DFT results

Formula  System  Method  Remark  Result
pristine Mo(110)  reaction Hf(OtBu)4 → Hf(OtBu)3* + OtBu* (Hf(OtBu)4 = tetrakis(tert-butoxo)hafnium), 1.54 nm² supercell, gas pressure 10 Pa  transition-state theory on rev-vdW-DF2//r2SCAN+rVV10  this method missed its lab check on sticking probabilities  log10 of the net rate per site in s⁻¹, ignoring competing reactions (150 °C) 4.1; log10 of the net rate per site in s⁻¹, ignoring competing reactions (250 °C) 4.0; log10 of the net rate per site in s⁻¹, ignoring competing reactions (350 °C) 4.0; log10 of the net rate per site in s⁻¹, ignoring competing reactions (450 °C) 3.7
amorphous Al2O3 surface bearing 7.2 OH groups per nm²  reaction O-[C3H9Si]* + GaMe3 → O-GaMe2* + [C3H9Si]Me (GaMe3 = trimethylgallium) at a full inhibitor layer of (dimethylamino)trimethylsilane (bound by SiMe3(NMe2) + H* → SiC3H9* + C2H7N; 2.7 per nm²), less one molecule per cell,, 1.11 nm² supercell, gas pressure 10 Pa  transition-state theory on rev-vdW-DF2//r2SCAN+rVV10  not checked against measurements; an unconfirmed saddle; one patch of a glass that a learned potential made; the slab has a lower form; with estimated vibrations  log10 of the net rate per site in s⁻¹, ignoring competing reactions (150 °C) -16.6; log10 of the net rate per site in s⁻¹, ignoring competing reactions (250 °C) -13.9; log10 of the net rate per site in s⁻¹, ignoring competing reactions (350 °C) -12.1
amorphous HfO2 surface bearing 6.7 OH groups per nm²  reaction O-H* + Hf(NMe2)4 → O-Hf(NMe2)3* + HNMe2 (Hf(NMe2)4 = tetrakis(dimethylamido)hafnium) at a full inhibitor layer of methoxytrimethylsilane (bound by SiMe3(OMe) + H* → SiC3H9* + CH4O; 2.5 per nm²), less one molecule per cell,, 1.19 nm² supercell, gas pressure 10 Pa  transition-state theory on rev-vdW-DF2//r2SCAN+rVV10  not checked against measurements; from a constrained structure, not a true saddle; one patch of a glass that a learned potential made; with estimated vibrations  log10 of the net rate per site in s⁻¹, ignoring competing reactions (150 °C) 1.0; log10 of the net rate per site in s⁻¹, ignoring competing reactions (250 °C) -0.2; log10 of the net rate per site in s⁻¹, ignoring competing reactions (350 °C) -1.0
amorphous Ta2O5 with 4.7 OH per nm²  reaction Ru(PhEt)(Et-chd) → Ru(PhEt)* + Et-chd (Ru(PhEt)(Et-chd) = (1-ethyl-1,4-cyclohexadiene)(ethylbenzene)ruthenium), 1.27 nm² cell, gas at 10 Pa  transition-state theory on rev-vdW-DF2//r2SCAN+rVV10  this method missed its lab check on sticking probabilities; a lower path may exist; a structure isn't fully relaxed; one patch of a glass that a learned potential made; the saddle may be that of another motion; the slab has a lower form; with estimated vibrations  log10 of the net rate per site in s⁻¹, ignoring competing reactions (150 °C) -22.0; log10 of the net rate per site in s⁻¹, ignoring competing reactions (250 °C) -18.3; log10 of the net rate per site in s⁻¹, ignoring competing reactions (350 °C) -15.9; log10 of the net rate per site in s⁻¹, ignoring competing reactions (450 °C) -14.1
bare W(110)  reaction benzotriazole → C6H4N3* + H* (by C-H scission), 1.13 nm² cell, gas at 10 Pa  transition-state theory on optB88-vdW//r2SCAN+rVV10  r2SCAN+rVV10 missed its lab check on sticking probabilities; assumes that the H is carried off; with estimated vibrations  log10 of the net rate per site in s⁻¹, ignoring competing reactions (150 °C) 4.3; log10 of the net rate per site in s⁻¹, ignoring competing reactions (250 °C) 4.3; log10 of the net rate per site in s⁻¹, ignoring competing reactions (350 °C) 4.3; log10 of the net rate per site in s⁻¹, ignoring competing reactions (450 °C) 4.3
amorphous SiO2 surface bearing 4.1 OH groups per nm²  reaction C4H12NSi* + H2 → C4H13NSi + H* at a full inhibitor layer of bis(dimethylamino)dimethylsilane (bound by SiMe2(NMe2)2 + H* → SiC4H12N* + C2H7N; 2.1 per nm²), 1.45 nm² supercell, gas pressure 10 Pa  transition-state theory on r2SCAN+rVV10  this method missed its lab check on layers' densities and losses; one patch of a glass that a learned potential made; the loss may only thin the layer; the slab has a lower form  log10 of the net rate per site in s⁻¹, ignoring competing reactions (150 °C) -27.9; log10 of the net rate per site in s⁻¹, ignoring competing reactions (250 °C) -22.0; log10 of the net rate per site in s⁻¹, ignoring competing reactions (350 °C) -18.0; log10 of the net rate per site in s⁻¹, ignoring competing reactions (450 °C) -15.1
model native oxide of W: a-WO3, 4.1 OH nm⁻²  reaction [C2H3O2]* + MoO2Cl2 → Cl* + [C2H3O2]MoO2Cl at a full inhibitor layer of acetic acid (bound by AcOH + OH* → C2H3O2* + H2O; 3.4 per nm²), 1.46 nm² supercell, gas pressure 10 Pa  transition-state theory on rev-vdW-DF2//r2SCAN+rVV10  not checked against measurements; one patch of a glass that a learned potential made; with estimated vibrations  log10 of the net rate per site in s⁻¹, ignoring competing reactions (250 °C) -14.7; log10 of the net rate per site in s⁻¹, ignoring competing reactions (400 °C) -11.6; log10 of the net rate per site in s⁻¹, ignoring competing reactions (550 °C) -9.6
amorphous Si3N4 with 4.3×10¹⁴ cm⁻² NH2 and 4.3×10¹⁴ cm⁻² NH  reaction N-H* + Hf(MeCp)2Me2 → N-Hf(MeCp)2Me* + CH4 (Hf(MeCp)2Me2 = dimethylbis(methylcyclopentadienyl)hafnium) at a full inhibitor layer of acetylacetone (enol) (bound by Hacac + NH2* → C5H7O2* + NH3; 3.4 per nm²), less one molecule per cell,, 1.16 nm² supercell, gas pressure 10 Pa  transition-state theory on HSE06-D3(BJ)//r2SCAN+rVV10  not checked against measurements; a spectator ligand has slipped on or left its metal; its edge-sharing tetrahedra may be unusually reactive; one patch of a glass that a learned potential made; the slab has a lower form; with estimated vibrations  log10 of the net rate per site in s⁻¹, ignoring competing reactions (150 °C) -24.7; log10 of the net rate per site in s⁻¹, ignoring competing reactions (250 °C) -20.6; log10 of the net rate per site in s⁻¹, ignoring competing reactions (350 °C) -17.8
clean TiN(100)  reaction Hf(NMe2)4 → C8H23HfN4* + H* (by C-H scission, on the surface's metal atoms; Hf(NMe2)4 = tetrakis(dimethylamido)hafnium) at a full inhibitor layer of butanethiol (bound by BuSH → C4H9S* + ½ H2; 5.6 per nm²), 1.78 nm² supercell, gas pressure 10 Pa  transition-state theory on rev-vdW-DF2//r2SCAN+rVV10  not checked against measurements; from a constrained structure, not a true saddle; its electronic state is in doubt; the final products' energy is unknown; the inhibitors move aside, over an unknown barrier; the reference layer relaxed to a lower form; with estimated vibrations  log10 of the net rate per site in s⁻¹, ignoring competing reactions (150 °C) -69.6; log10 of the net rate per site in s⁻¹, ignoring competing reactions (250 °C) -57.8; log10 of the net rate per site in s⁻¹, ignoring competing reactions (350 °C) -49.7
bare Cu(111)  reaction [C2H3O2]* + AlMe3 → Me* + [C2H3O2]AlMe2* (AlMe3 = trimethylaluminium) at a full inhibitor layer of acetic acid (bound by AcOH → C2H3O2* + ½ H2; 6.7 per nm²), less one molecule per cell,, 1.48 nm² cell, gas at 10 Pa  transition-state theory on r2SCAN+rVV10  not checked against measurements; with estimated vibrations  log10 of the net rate per site in s⁻¹, ignoring competing reactions (150 °C) 2.6; log10 of the net rate per site in s⁻¹, ignoring competing reactions (250 °C) 3.4; log10 of the net rate per site in s⁻¹, ignoring competing reactions (350 °C) 2.8
hydroxylated m-ZrO2(-111) slab carrying 4.5 bridging OH per nm²  reaction O-H* + Hf(NMe2)4 → O-Hf(NMe2)3* + HNMe2 (Hf(NMe2)4 = tetrakis(dimethylamido)hafnium) at a full inhibitor layer of butanethiol (bound by BuSH + OH* → C4H9S* + H2O; 3.0 per nm²), 1.33 nm² supercell, gas pressure 10 Pa  transition-state theory on rev-vdW-DF2//r2SCAN+rVV10  not checked against measurements; with estimated vibrations  log10 of the net rate per site in s⁻¹, ignoring competing reactions (150 °C) -16.7; log10 of the net rate per site in s⁻¹, ignoring competing reactions (250 °C) -15.1; log10 of the net rate per site in s⁻¹, ignoring competing reactions (350 °C) -14.0
pristine Ru(0001)  reaction TiCl4 → TiCl3* + Cl* at a full inhibitor layer of butanethiol (bound by BuSH → C4H9S* + ½ H2; 5.7 per nm²), less one molecule per cell,, 1.57 nm² supercell, gas pressure 10 Pa  transition-state theory on optB88-vdW//r2SCAN+rVV10  not checked against measurements; each molecule is taken to wait as the bound ion; from a constrained structure, not a true saddle; the adsorbed precursor is ionized, so this holds only at about one per cell; the inhibitors move aside, over an unknown barrier; the product can fall back, so it assumes a further step that takes 1 s; the top may be a constrained point on the way into the layer; with estimated vibrations  log10 of the net rate per site in s⁻¹, ignoring competing reactions (150 °C) -4.5; log10 of the net rate per site in s⁻¹, ignoring competing reactions (250 °C) -6.0; log10 of the net rate per site in s⁻¹, ignoring competing reactions (350 °C) -7.0